orthorhombic TaSi in Pnma, +0.5% uniaxial strain along [001] by DFT-HSE06 → calculated band gap 0.00 eV
cubic PtCo₃Si₈ in Pm3̄m by DFT-PBEsol → cell volume per atom 13.3 Å3/atom
tetragonal SnGeO₂ in P4/nmm, -1% uniaxial strain along [100] by r²SCAN+rVV10 → c-axis lattice parameter 9.100 Å, crystallographic density Dx 6.032 g/cm3, average nearest-neighbour interatomic distance 2.128 Å, shortest center-to-vertex distance in the Sn coordination polyhedron 2.184 Å, largest Sn–ligand distance in the first coordination shell 2.193 Å, strain averaged over the two transverse directions 0.495 %
orthorhombic CaS₃ in Aea2, -1.5% biaxial strain in the (001) plane by r²SCAN+D3(BJ)-ATM (remark: without LO-TO splitting) → highest Γ-point phonon frequency 497 1/cm
trigonal Be₅CdS₄Te₂ in P3m1 by DFT-HSE06 → calculated Eg^dir 2.075 eV, hole effective mass (harmonic mean over directions) 0.355 m_e
cubic InPdIrHf in F4̄3m by DFT-PBEsol (remark: without LO-TO splitting) → highest Γ-point phonon frequency 162 1/cm
rhombohedral AuGePSe in R3m by PET-OMat-S (machine-learned potential) → formation energy per atom -0.03 eV atom⁻¹
rhombohedral HgPb₃Te₄ in R3m by DFT-PBEsol → hole effective mass (harmonic mean over directions) 0.402 m_e
ZnPbF6 in R-3, +2% uniaxial strain along [1-100] by DFT-HSE06 → calculated Eg^dir 4.140 eV, E(ε) − E(0) 0.489 meV per atom, uniaxial stress (tension positive) 0.524 GPa
monoclinic SnHfCa₂O₆ in C2/m by DFT-PBEsol → minimum optical phonon frequency ω_min at the Γ point (imaginary modes negative) 57.21 1/cm, ⟨ε∞⟩ 4.302, n_avg (long-wavelength limit, mean over directions) 2.074
cubic LiCa in Pm3̄m by DFT (LDA) → DOS within ~0.2 eV of EF 0.958 states/eV per atom, mean Fermi speed 5.032 10⁵ m/s
YAuZnIn in F-43m by DFT (LDA) → DOS within ~0.2 eV of EF 0.315 states/eV per atom, mean Fermi speed 9.300 10⁵ m/s
hexagonal CuGdO₂ in P6₃/mmc by rigid-ion Morse (force field) (remark: doubtful: it relaxed to a cell whose proportions differ from the given one's by over 8%) → c11 123.8 GPa, c12 43.68 GPa, c13 53.91 GPa, c33 331.1 GPa, c44 -2.00 GPa
tetragonal Ru₂SrGeAs in I4mm, +2% biaxial strain in the (001) plane by HISS → DOS within ~0.2 eV of EF 0.334 states/eV per atom, E(ε) − E(0) 12.95 meV per atom, ⟨σ∥⟩ (tension positive) 5.378 GPa
trigonal MoNbSeTe₃ in P3m1, +1.5% biaxial strain in the (0001) plane by DFT (LDA) → DOS within ~0.2 eV of EF 0.609 states/eV per atom, largest local spin magnetic moment μ_spin 0.001 μB
cubic RhPt₃ in Pm3̄m, at 6 GPa by DFT-r2SCAN → DOS within ~0.2 eV of EF 1.692 states/eV per atom, mean Fermi speed 3.286 10⁵ m/s
tetragonal AlIn₂Ti₃ in P4/mmm by DFT-PBEsol → bulk resistivity at room temperature 24.0 μΩ cm
cubic AgPd₆Pt in Fm3̄m by DFT-PBEsol (remark: without LO-TO splitting) → highest Γ-point phonon frequency 235 1/cm
tetragonal KBO₂ in I4̄2d by r²SCAN+D3(BJ)-ATM → low-frequency dielectric constant 10.5
LaZnSi in Pmmm by OFR2 → DOS within ~0.2 eV of EF 0.620 states/eV per atom
tetragonal AgH₄MoNSe₄ in I4̄ by r²SCAN+D3(BJ) → electron effective mass 2.60 m_e
trigonal Al₂GaBAs₄ in P3m1, on the lattice of GaAl2BP4 by DFT-PBEsol → minimum optical phonon frequency ω_min at the Γ point (imaginary modes negative) 20.80 1/cm
double perovskite AgKCs₂F₆ by DFT-PBEsol (remark: doubtful: the cells may be in different spin or electronic states, so their differences needn't come from the stated change; without LO-TO splitting) → highest Γ-point phonon frequency 443 1/cm
hexagonal Zn₂Rb₂AsSb in P6̄m2, on the lattice of K2Zn2AsSb by DFT-r2SCAN → average nearest-neighbour interatomic distance 2.876 Å, average nearest-neighbor distance at the 12-coordinate Rb site 3.625 Å